1. hydroxylated monoclinic ZrO2(-111), with 4.5 bridging OH per nm², reaction O-H* + Zr(NEt2)4 → O-Zr(NEt2)3* + HNEt2 (first ligand exchange), 1.33 nm² cell: r2SCAN+rVV10 length of the new Zr-O bond in the product 1.92 Å
2. aluminum nitride, (Li_Al–Li_Al) defect complex, charge -1, spin 1/2, about C1 symmetry, nucleus: N with 1 N at 1.40 Å, 2 Al at 1.93 to 1.94 Å and 1 Li at 2.03 Å, 1.4 Å from the atom with the most spin: PBEsol on HSE06 geometries (remark: the ground state is unsure) isotropic ¹⁴N hyperfine coupling a 8.26 MHz, axial ¹⁴N hyperfine coupling b (A∥ = a + 2b) 17.8 MHz, net spin on the atom (in its Voronoi cell) 0.353 electrons